DFT results

crystal  symmetry  case  method  remark  result
CoPdSi2  P21  (001) surface, 13.8 Å film  PBE  doubtful: it includes the strain energy of another functional's geometry  γ_surf 1.09 J m-2
rock salt PbSe (110)  Fm-3m  6.6 Å thin film  PBE  -  workfunction 4.40 eV
MoSSe  P-3m1  nanosheet, thickness 1 layer  LDA+SOC  -  calculated smallest direct gap 1.562 eV
Ti6CN5 (010)  C2/m  13.6 Å thin film  PBE  -  workfunction 3.03 eV
PdNiLi4As4 (100)  C2/m  12.6 Å thin film  PBEsol  -  average nearest-neighbor distance ⟨d_NN⟩ 2.513 Å; slab thickness between the outermost nuclei 10.80 Å; shortest interatomic distance d_min 2.371 Å
YPdAl  P31m  -  PBEsol  -  unit-cell parameter a 7.066 Å; unit-cell edge length c 4.025 Å
scheelite-type WPbO4 (001)  -  8.9 Å thin film  PBEsol  -  γ_surf 0.33 J m-2
Ni3In  Pm-3m  (111) surface, 8.6 Å film  PBE  -  workfunction 4.58 eV